First-principles data

tetragonal InAu$_{2}$Zr$_{3}$ [P4/mmm], +2% uniaxial strain along [001] by r2SCAN-L → density of states within about 0.2 eV of the Fermi level 0.906 states/eV per atom, uniaxial stress, positive in tension 1.077 GPa